Calculated properties

formula, space group, system, functional, total manganese spin population [electrons], total oxygen spin population [electrons], total tin spin population [electrons]
rutile SnO2, "P4_2/mnm, #136", "point defect Mn_Sn, -1 charge state, total spin 2, close to C2h", r2SCAN on HSE06 geometries, 3.76, 0.20, 0.04